DFT results

Within r2SCAN on HSE06 geometries, a Cr-for-Ti substitution (CrTi) in rutile (TiO<sub>2</sub>) (charge +1, spin 1/2, about C1 symmetry, nucleus: Ti with 6 O at 1.90 to 2.01 Å, 2.94 Å from the atom with the most spin) (remark: hardly checked against measurements for such a metal; in a test radical the isotropic part was over 25% off the all-electron value) is found to have a ⁴⁷Ti Fermi contact term a<sub>iso</sub> of -9.70 MHz and an A<sub>dip</sub>(⁴⁷Ti) (A∥ = A<sub>iso</sub> + 2A_dip) of -0.57 MHz.